Simulation summary

KYHf2Se6 (space group Amm2) | DFT (PBEsol) | D_calc 5.732 g/cm3 | average nearest-neighbour interatomic distance 2.697 Å | lattice parameter a 10.27 Å | b 7.211 Å | lattice parameter c 7.502 Å | mean first-shell distance at the Se site 2.692 Å
MgZn5O6 (space group P31m), +2% biaxial strain parallel to (10-10) | DFT (PBEsol) | atomic volume 12.1 Å³ per atom
Co2AgCu2 (space group R-3m), +2.4% biaxial strain in the (0001) plane | DFT-LDA | D(E) averaged from about 0.2 eV below to about 0.2 eV above E_F 0.654 states/eV per atom | degree of spin polarisation around E_F -50.15 % | maximum local spin moment 1.674 μB
HfZrCr2N4 (space group Pmm2) | DFT (PBE) (remark: doubtful: it includes the strain energy of another functional's geometry) | formation energy -0.90 eV per atom